Simulation summary

Q: What does LC-ωPBE-D3(BJ)/SMD//B3LYP-D4 with no outer waters give for the reaction [CrO2(O2)(H2O)] + H2O2 ⇌ [CrO(O2)2(H2O)] + H2O in aqueous solution (ligand, in any protonation state: peroxide) (remark: not checked against measurements, and ωB97M-V/SMD's mean absolute error on binding constants is 8.1 log units)?
A: The log10 of the equilibrium constant at 25 °C is 5.8.

Task: estimate the r2SCAN+rVV10 result for TiN(111) with 1 ML O on the next N sites, H on 1/3 of the O, and adsorbed H2S (intact molecule, surface coverage 1.08 nm^-2) (remark: an idealized termination).
Answer: deformation energy of the surface 0.03 eV, deformation energy of the adsorbate 0.01 eV, interaction energy of the deformed adsorbate and surface -0.54 eV, nonlocal dispersion term of the adsorption energy -0.15 eV, zero-point energy change on adsorption 0.06 eV and highest harmonic wavenumber of the adsorbate 2604 cm-1

Q: What does PBE0-D3(BJ) give for gaseous IrO3?
A: The dipole moment is 0.65 D, the HOMO energy is -8.50 eV, the calculated HOMO-LUMO gap is 3.46 eV, the zero-point energy is 20.7 kJ/mol and the standard entropy at 298 K is 309 J/(mol K).

Q: What does scalar-relativistic r2SCAN give for an isolated P⁰–Ar⁰ atom pair (lowest-energy electronic state found)?
A: The energy of the next electron configuration found above the lowest (0.9 Å apart) is 0.15 eV, the energy of the next electron configuration found above the lowest (2 Å apart) is 1 eV, the energy of the next electron configuration found above the lowest (2.2 Å apart) is 0.02 eV and the energy of the next electron configuration found above the lowest (2.4 Å apart) is 0.70 eV.